Computed values

| crystal | symmetry | system | theory | remark | magnetic moment [Bohr magnetons per atom] |
|---|---|---|---|---|---|
| monoclinic VP2O7 | #4 | - | PBE+U | - | 0.10 |
| WTiO4 | Imm2 | (100) surface, 4.0 Å film | r²SCAN | - | 0.34 |
| hexagonal PrHg2 | #191 | - | PBE | not the ground state | 0.90 |
| trigonal RuCoNi | #156 | (11-20) facet, d_slab = 5.1 Å | PBEsol | - | 0.71 |